DFT results

r²SCAN gives SrLaAu$_{10}$ (Pmmm) a DOS at the Fermi level (SOC included) of 0.44 per eV per atom.